Computed values

DFT-r2SCAN predicts that Gd-155 Mossbauer data on Gd2Co7B3 (space group P6/mmm) has an average Mössbauer isomer shift (IS) referenced to a source in a matrix of SmPd3 of 0.20 mm/s.

DFT-r2SCAN gives Gd-155 Mossbauer data on Gd2GeO4(CO3) (space group P-1) an average Mössbauer isomer shift (IS) referenced to a source in a matrix of SmPd3 of 0.58 mm/s.

r2SCAN+rVV10 predicts that Gd-155 Mossbauer data on Gd5CuBi3 (space group P63/mcm) has an average Mössbauer isomer shift (IS) referenced to a source in a matrix of SmPd3 of 0.49 mm/s.

DFT-r2SCAN predicts that Gd-155 Mossbauer data on NaGd3Ti2Sb2O14 (space group C2/m) has an average Mössbauer isomer shift (IS) referenced to a source in a matrix of SmPd3 of 0.60 mm/s.